Computed values

Within HSE06, gamma-GeSi2N4 (at p = 2.5 GPa) is found to have a computed E_g of 4.8 eV.